DFT results

Q: What does HSE06 give for a calcium-on-gallium substitution next to an arsenic-on-nitrogen substitution in gallium(III) nitride (charge +2, spin 1/2, about C1 symmetry, nucleus: Ga with 3 N at 1.88 to 1.89 Å, 2.79 Å from the atom with the most spin) (remark: the isotropic part lacks core polarization)?
A: The A_iso(⁶⁹Ga) is -14.4 MHz and the anisotropic part (A∥ − a_iso)/2 of the ⁶⁹Ga hyperfine interaction is 5.86 MHz.

Task: estimate the r2SCAN on HSE06 geometries result for a bromine-on-oxygen substitution in β-gallium(III) oxide in C2/m, No. 12 (charge +2, spin 1/2, on the O site with 3 Ga at a mean 1.91 Å, about C1 symmetry, nucleus: Ga with 6 O at 1.92 to 2.16 Å, 2.16 Å from the atom with the most spin) (remark: this charge is never the stable one; the isotropic part lacks core polarization; in a test radical the isotropic part was over 25% off the all-electron value).
Answer: A_iso(⁶⁹Ga) -45.8 MHz and anisotropic part (A∥ − a_iso)/2 of the ⁶⁹Ga hyperfine interaction 1.58 MHz

Q: What does HSE06 give for Mg on Ga's site next to interstitial H in zinc-blende GaAs in F-43m (charge -1, spin 1/2, about Cs symmetry, nucleus: Ga with 4 As at 2.46 to 2.57 Å, 4.21 Å from the atom with the most spin) (remark: this charge is never the stable one; not fully relaxed; the isotropic part lacks core polarization)?
A: The A_iso(⁶⁹Ga) is 1397 MHz and the anisotropic part (A∥ − a_iso)/2 of the ⁶⁹Ga hyperfine interaction is 43.0 MHz.

Task: estimate the DD-PBE0 on HSE06 geometries result for hydrogen at an interstitial site next to a phosphorus vacancy defect in gallium(III) phosphide (charge +1, spin 1/2, about Cs symmetry, nucleus: Ga with 3 P at 2.34 to 2.37 Å, with the most spin) (remark: this charge is never the stable one; the isotropic part lacks core polarization).
Answer: A_iso(⁶⁹Ga) 1045 MHz and anisotropic part (A∥ − a_iso)/2 of the ⁶⁹Ga hyperfine interaction 64.2 MHz